formula; symmetry; case; functional; DOS within ~0.4 eV of EF [states/eV per atom]; elastic strain energy [meV/atom]; avg. in-plane stress (+ = tension) [GPa]
Lu6O3N2; C2/m, no. 12; +1.5% isotropic strain within the (100) plane; PBEsol; 0.326; 5.863; 4.412